Within DFT (PBEsol), SrHf2N3 (P-3m1) is found to have a cell volume per atom of 13.0 Å³/atom.